Crystal, Symmetry, System, Functional, Remark, ΔE_f [eV]
Ta2Nb4As3P3, "Imm2, No. 44", "neutral Ta-site vacancy (next to 2 As and 4 P), relative to the pure elements, supercell of 48 atoms", mBEEF, doubtful: it includes the strain energy of another functional's geometry, 3.85
GeSi2, "P2/m, No. 10", "neutral Ge-site vacancy (site 2 of 2), Ge-rich case, periodic cell with 48 atoms", DFT-LDA, doubtful: it includes the strain energy of another functional's geometry, 3.56